Simulation summary

Crystal	Symmetry	Method	V/N [Å^3/atom]
LaPbSOCl	Pm, No. 6	SevenNet-0+D3(BJ) (machine-learned potential)	25